Calculated properties

With HSE06, we obtain for a hydrogen interstitial paired with a vacant hafnium site (H_i–Va_Hf) in HfO2 (Pca2_1, no. 29) (remark: v_Hf–H_i(-5) may not be converged; shallow levels aren't counted) a minimum stable defect charge q of -5 e.